PdBa4O6 in R-3c, temperature: 300 / hybrid DFT (HSE06) / lattice thermal conductivity along the most conductive direction at 300 K from the Boltzmann transport equation with HSE06 3.08 W/(m K) / isotropic average of κl at 300 K in the absence of isotopic disorder (HSE06 Boltzmann transport calculation) 2.69 W/(m K) / four-phonon scattering fraction for heat-carrying phonons at 300 K (BTE, HSE06) 5.9 % / thermal-conductivity-weighted median phonon mean free path at 300 K from HSE06 BTE calculations 17.1 nm / lattice thermal conductivity along the a axis at 300 K from the Boltzmann transport equation with HSE06 2.48 W/(m K) / BTE-calculated LTC along the b axis at 300 K using HSE06 2.48 W/(m K)